{"formula": "an O vacancy with added 2 H near the interface of amorphous SiO2 on amorphous InGaZnO4 (model 2)", "case": "3.2 Å into the amorphous InGaZnO4 from interface 1", "xc": "TASK", "remark": "one site in one model; the glass itself may hold the carrier; the passivant doesn't stay bonded at the defect; the defect moves or rebonds away from this site; an unsure charge correction; its depth differs with its charge; the same calculation in HSE06 missed its lab check", "thermodynamic transition level ε(+4/+2) relative to the valence band maximum of amorphous InGaZnO₄ [eV]": 2.20}